DFT results

Task: estimate the r2SCAN ΔSCF on r2SCAN+rVV10 geometries result for a surface Hf atom (bonded to 5 O, and to N of the adsorbate; 0.8 Å below the adsorbate-free surface's top heavy atom) beside reacted SiH(NMe2)3 (split into C4H13N2Si (on Hf and O) and C2H6N (on Hf)) on clean monoclinic HfO2(001) slab (surface coverage 0.95 nm⁻²) (remark: its lab check passed, but had no case like this; the surface is metastable, as it has a lower form; its calibration, in a metal, may not carry over; other products may be lower; less sure for a transition metal in a compound).
Answer: core-level Hf 4f7/2 binding energy (from the vacuum level of the adsorbate-free surface, calibrated to one measured line) 21.91 eV

Task: estimate the r2SCAN ΔSCF on r2SCAN+rVV10 geometries result for a Hf atom (in Cl3Hf; bonded to 3 Cl, and to 3 O of the surface) of reacted HfCl4 (split into Cl3Hf (on O and Y) and Cl (on Y)) on hydroxylated bixbyite Y2O3(111), with 3.1 bridging OH per nm² (coverage 0.52 per nm²) (remark: its lab check passed, but had no case like this; its calibration, in a metal, may not carry over; other products may be lower; less sure for a transition metal in a compound).
Answer: core-level Hf 4f7/2 binding energy (from the vacuum level of the adsorbate-free surface, calibrated to one measured line) 20.24 eV

Task: estimate the PBEsol ΔSCF on r2SCAN+rVV10 geometries result for a Hf atom (bonded to 4 F, and to 3 O of the surface) of intact adsorbed HfF4 on hydroxylated anatase TiO2 (001) facet with 4.7 singly coordinated OH groups per nm² (surface coverage 0.78 nm⁻²) (remark: its lab check passed, but had no case like this; the real surface's full reconstruction is left out; its calibration, in a metal, may not carry over; less sure for a transition metal in a compound).
Answer: core-level Hf 4f7/2 binding energy (from the vacuum level of the adsorbate-free surface, calibrated to one measured line) 22.34 eV